Calculated properties

r²SCAN+U+rVV10 gives VCaNaCl6 in P-31c a mean Bader charge (Na) of 0.89 e, a mean Bader charge (Ca) of 1.60 e, a mean Bader charge (V) of 1.80 e and a mean Bader charge (Cl) of -0.71 e.
r²SCAN+U predicts that PuLa3O8 in Cmcm has a net moment of 0.0 μB per atom.
r2SCAN predicts that In7Ga2 in P-31m has a wavelength (dip in reflectance) of 660 nm and a reflectance (dip in reflectance) of 75 %.
r2SCAN gives aragonite (CaCO3) an energy of formation of -2.4 eV per atom. Measurements on it find a formation enthalpy of -1207.1 kJ/mol (aragonite).
r2SCAN gives ZrCuZn2 in Cmcm an elastic constant (C11) of 205 GPa, an elastic constant (C12) of 71.2 GPa, an elastic constant (C13) of 113 GPa, an elastic constant (C22) of 220 GPa, an elastic constant (C23) of 86.8 GPa and an elastic constant (C33) of 168 GPa.
r2SCAN gives ordered Ba0.5Sr0.125Ca0.375 in Pmn21 a mean Bader charge (Ba) of 0.42 e, a mean Bader charge (Sr) of 0.10 e and a mean Bader charge (Ca) of -0.60 e.
r²SCAN+rVV10 predicts that LaAgSb2 in P4/nmm has a states at the Fermi level per eV per atom of its element (La 5d) of 0.12, a states at the Fermi level per eV per atom of its element (La 4f) of 0.048, a states at the Fermi level per eV per atom of its element (Ag 4d) of 0.031, a states at the Fermi level per eV per atom of its element (Sb 5s) of 0.018 and a states at the Fermi level per eV per atom of its element (Sb 5p) of 0.20.
r2SCAN predicts that AlAgS2 in R-3m has a nearest neighbours (Ag–S) of 2.36 Å and a nearest neighbours (Al–S) of 2.41 Å.
r²SCAN+rVV10 shifted to the HSE06 gap predicts that ZnCeKSe3 in Cmcm has a refractive index at long wavelengths of 2.14, an electronic permittivity of 4.59, a refractive index at 589 nm of 2.21, a birefringence at long wavelengths of 0.103, a birefringence at 589 nm of 0.119 and a Abbe number of 23.
r²SCAN+rVV10 shifted to the HSE06 gap predicts that C6H4N2O7U in C2 has a refractive index at 589 nm (at 30° from a) of 1.63, a refractive index at 589 nm (at 17° from c) of 1.77 and a refractive index at 589 nm (along b) of 1.82.
r2SCAN predicts that RhRu5V6 in C2/m has an electrons per atom (filled shells, V 3d) of 3.8, a band centre from the Fermi level (filled shells, V 3d) of -2.56 eV, an electrons per atom (filled shells, Ru 4d) of 7.3, a band centre from the Fermi level (filled shells, Ru 4d) of -3.25 eV, an electrons per atom (filled shells, Rh 4d) of 8.2 and a band centre from the Fermi level (filled shells, Rh 4d) of -3.62 eV.
r2SCAN gives Y6SnSe3S2 in C2/m a reflectance (450 nm) of 27 %, a reflectance (550 nm) of 31 %, a reflectance (633 nm) of 36 % and a reflectance (650 nm) of 37 %.
r²SCAN+rVV10 gives C8H14N4O4S2Zn in C2/c a mean Bader basin volume (Zn) of 11.5 Å³, a mean Bader basin volume (C) of 8.1 Å³, a mean Bader basin volume (O) of 15.9 Å³, a mean Bader basin volume (N) of 15.1 Å³, a mean Bader basin volume (H) of 4.8 Å³ and a mean Bader basin volume (S) of 30.0 Å³.
r2SCAN predicts that ordered Ti2Ga0.5Al0.5 in P4/mmm has an interband ε2 (0.5 eV) of 21, an interband ε2 (0.75 eV) of 35, an interband ε2 (1 eV) of 29, an interband ε2 (1.25 eV) of 35, an interband ε2 (1.5 eV) of 30 and an interband ε2 (2 eV) of 23.
r²SCAN+U+rVV10 shifted to the HSE06 gap gives Rb3NaMn2Br8 in P-3m1 a refractive index at 589 nm (across c) of 1.71 and a refractive index at 589 nm (along c) of 1.75.
r2SCAN predicts that In9Sc2Y in P4/mmm has a states at the Fermi level of 0.48 per eV per atom.